Simulation summary

| Compound | Symmetry | Case | Theory | Remark | Result |
|---|---|---|---|---|---|
| amorphous InGaZnO₄ with an amorphous SiO₂ overlayer (model #2) | - | O atom (bonded to 1 Zn at 1.90 Å, 1 Mg at 1.96 Å and 1 In at 2.07 Å; bonded to the added Mg; 2.1 Å into the amorphous InGaZnO4 from the interface) at Mg on Ga's site with added H (charge 0; 3.3 Å into the amorphous InGaZnO4 from the interface) in a stack | r2SCAN ΔSCF on HSE06 geometries | atoms' shifts narrowly missed their lab check; one small model of the interface | O 1s binding energy shift relative to the average inside the defect-free amorphous InGaZnO₄ -0.54 eV |
| amorphous mixed oxide of indium, gallium and zinc in the atomic proportions 1:3:6 | - | In atom (neighbours O at 2.10, 2.13, 2.17 and 2.20 Å; H at 1.87 Å; nearest metal Ga at 3.24 Å; 1.86 Å from the defect) at an O vacancy holding one H (charge +1; as H on metal; the missing O was bonded to 3 In and 1 Zn; nearest metals In at 2.2 Å, In at 2.5 Å, Zn at 2.5 Å, In at 2.5 Å and In at 3.0 Å) | r2SCAN | such values missed their lab check, which had only other elements; a learned potential made the glass | C_Q(¹¹⁵In) 175 MHz; quadrupole asymmetry parameter η 0.80 |
| pristine RuAl(110) | - | ordered monolayer of the carboxylic acid C12H24O3 (R-COOH → RCOO* + ½ H2, R = 11-hydroxyundecyl), coverage 3.19 molecules nm⁻², 2 per surface cell | BEEF-vdW on rev-vdW-DF2 geometries | not checked against measurements; r2SCAN+rVV10's magnetism here may be an artefact | ΔE_rxn per molecule (vs uncoated surface + gas, negative if favourable) -1.71 eV; bare-surface work function Φ0 4.91 eV |
| the reaction HCOOH* → HCO* + OH* on Ir(111) precovered with 2.5 Me-amd per nm² | - | 1.61 nm² cell, Me-amd: N,N'-dimethylacetamidinate | RPBE//rev-vdW-DF2 | any barrier to entering the layer is left out | ETS relative to the gas-phase reactant 0.73 eV |
| gas-phase protolysis SiCl(CH3)3 + CH3C(O)OH → SiCl(CH3)2(OC(CH3)(O)) + CH4 | - | - | ωB97X-D3(BJ) | - | reaction entropy change ΔS at 298 K and a pressure of 1 bar -26.4 J/(mol K); zero-point energy correction to the reaction enthalpy -3.9 kJ/mol |
| Pd3 Ta4 Te16 | C2/m | r²SCAN geometry, b < c < a setting | HSE06 | without dispersion, so weakly bound layers or chains may lie too far apart | average Fermi velocity 4.37 ×10⁵ m/s |
| rupture of the Si–O linkage of SiH(CH₃)₂–OSiH₃ by aqueous F⁻, as a cluster model of a silylated oxide or low-k film | - | associative pathway, 3 additional explicit waters, etchant concentration 1 mol/L | B3LYP-D4/C-PCM | this method missed its lab check | Gibbs free energy at 25 °C of the upper point relative to the lower point (points taken from the ωB97M-V barrier) 82.7 kJ/mol |
| HZO | P1̄ | Pt_Hf, ordered alloy | DD-RSH-CAM | spin-orbit coupling matters here, and is left out; less sure for a partly filled d or f shell; a charge may not be stable; the carriers may be the host's own | (+1/+2) charge transition level above the VBM 0.03 eV; (+1/+2) charge transition level below the CBM 6.50 eV |
| aqueous-phase H₂O₂ oxidation of the Si(SiH₃)(OH)₂-SiH₃ cluster model of Si at its Si-Si bond | - | single-step oxidation, etchant concentration 1 mol L⁻¹, no added explicit H2O | LC-ωPBE-D3(BJ)/SMD//B3LYP-D4 | this method missed its lab check | Gibbs free energy of activation ΔG‡ at 25 °C for the greatest climb from the reactants or any previously reached minimum 162.7 kJ/mol; log10(k_Eyring/s⁻¹) per bond at 25 °C with 1 mol/L etchant -15.7 |
| β-Si₃N₄(0001) surface with 6.0 NH₂ and 6.0 NH groups per nm² | - | etch step (*N)2(*NH)SiF + HF(g) + NH3(g) → (*N)(*NH)SiF2 + *NH + NH3(g) (HF breaking the Si-N back bond (to *N), with NH3 as the proton's relay), simulation cell with a 1.50 nm² cross-section parallel to the surface | ωB97M-V//r2SCAN+rVV10 | not checked against measurements; a better way to the gas may need less | E_des(product) 0.23 eV |
| 4H-SiC (P63mc) with Mn on 6.25% of the C sites (3.0×10²¹ cm⁻³) | - | periodic array of neutral dopants, site beside 4 Si (hexagonal), at the undoped r2SCAN lattice, site symmetry m | r2SCAN | not checked against measurements; another form is close in energy, and other methods may prefer it | mean Mn nearest-neighbour bond length 2.198 Å; smallest interatomic separation between Mn and its nearest neighbors (NN) 2.065 Å; largest distance from Mn to a nearest neighbor 2.553 Å; Mn offset from the regular lattice position 1.02 Å; net magnetic moment per dopant 1 μB; mean NN distance dNN of the replaced atom (undoped host) 1.886 Å |
| α-alumina | R3̄c | Tc_Al, spin-polarized, total moment 2 μB at charge state +2 and 3 μB at charge state +1 | r2SCAN | such values missed their lab check | emission linewidth at 0 K for electron capture by the +2 charge state 0.73 eV |
| non-crystalline Ga-Zn oxide of metal composition Ga:Zn = 1:2 | - | O atom (bonded to 1 Ga and 3 Zn; 2.77 Å from the defect) at an O vacancy holding two H (charge 0; as two H on metals; the missing O was bonded to 2 Ga and 1 Zn; nearest metals Zn at 1.7 Å, Ga at 2.3 Å, Ga at 2.3 Å, Zn at 3.4 Å and Ga at 3.4 Å) | HSE06 on r2SCAN geometries | such values missed their lab check; a learned potential made the glass | NQCC C_Q for ¹⁷O -2.59 MHz |
| reactant complex of the gas-phase oxidative addition Ir(C2H4)Cp + N2H4 → Ir(C2H4)(NH2)2Cp | - | spin-zero state | PW6B95-D3(BJ)//ωB97X-D3(BJ) | not checked against measurements | ΔH_298 with respect to the isolated reactants -128.4 kJ/mol |
| near-interface V_Si at SiO₂/4H-SiC(11̄00) | - | 4H-SiC side of interface 2, 0.2 Å deep, C_3O_1 site | HSE06 | one site in one model; one charge is only metastable; this method missed its lab check | (-3/-4) charge transition level above the a-SiO₂ VBM 6.20 eV; EC − Et (-3/-4, a-SiO₂) 1.27 eV |
| non-crystalline Ga-Zn oxide of metal composition Ga:Zn = 2:1 | - | Ga atom (bonded to 4 O at 1.81 to 1.88 Å), quenched structure 4, no defects | r2SCAN | such values missed their lab check; a learned potential made the glass | quadrupole interaction constant C_Q of the ⁷¹Ga nucleus -17.5 MHz; quadrupole asymmetry parameter η 0.32 |